First-principles data

HSE06 + one-dimensional multiphonon theory predicts that a Ta_i center in monoclinic hafnium oxide (P2_1/c) (spin magnetic moments of 1 and 0 μB in charge states -2 and -3, respectively) (remark: one charge is never the lowest (negative U); the carrier changes its orbital on the way; such values missed their lab check badly, and real capture can be far faster) has a direct multiphonon-emission cross section for conduction-band electron capture at 300 K, q = -2 of 1.9e-22 cm², a direct multiphonon-emission cross section for conduction-band electron capture at 450 K, q = -2 of 3.2e-21 cm², an electron capture coefficient Cn at 300 K by direct multiphonon capture, initial charge state -2 of 1.8e-15 cm³/s and a local Arrhenius activation energy of the electron-capture cross-section σn at about 300 K, trap charge -2 before capture of 0.21 eV.